Calculated properties

According to mTASK, neutral H at an interstitial site in monoclinic CsLiCdO<sub>2</sub> (C2/m) (30-atom cell) (remark: doubtful) has a total spin moment per cell of 1 μ_B.